Computed values

Compound; Space group; System; Functional; Remark; Result
Y4N2S2Se; C2/m; (010) surface, 7.6 Å film; r2SCAN meta-GGA; -; valence band maximum below the vacuum level 4.59 eV
SrMoO4 (strontium molybdate(VI)); C2/c; Au substitutional on Mo, site fraction 1/4; HSE06 hybrid DFT; -; "computed gap between the highest occupied and lowest unoccupied levels 1.490 eV; cell spin magnetic moment 3 μ_B; largest local spin magnetic moment μ_spin 0.674 μ_B"
AgBSe2; I-42d; -; r2SCAN meta-GGA; doubtful; hole eff. mass (directional harmonic avg.) 0.382 m_0
AsBiSe3; R3m; two-dimensional crystal, 1-layer; r2SCAN+rVV10; -; ΔHf -0.18 eV/atom
HfTi3O8; Immm; N substituting for O (site 2 of 3), 1 in 32; HSE06 hybrid DFT; -; substitutional energy 5.13 eV
Si5Ta4V2; C2/c; As substitutional on Si (next to 3 Si, 5 Ta and 2 V), site fraction 1/20; DFT (PBEsol); -; DOS within ~0.4 eV of EF 0.560 states/eV per atom
Pd9TaZn2; P4/mmm; -; BEEF-vdW; -; DOS within ~0.4 eV of EF 0.709 states/eV per atom
Ru (elemental ruthenium); -; vanadium at a substitutional site, site fraction 1/36; optPBE-vdW; doubtful: it includes the strain energy of another functional's geometry; substitutional energy -0.62 eV